DFT results

Task: estimate the r²SCAN, from the Fermi surface result for Hf3RhN in Cmcm, #63.
Answer: mean free-carrier plasma frequency ωpl 3.04 eV